Simulation summary

HSEsol gives ordered Cd0.625Hg0.375Se0.75Te0.25 (space group P1, triclinic) a calculated max. energy gap near EF of 0.563 eV and a calculated electronic gap between occupied and empty levels of 0.563 eV.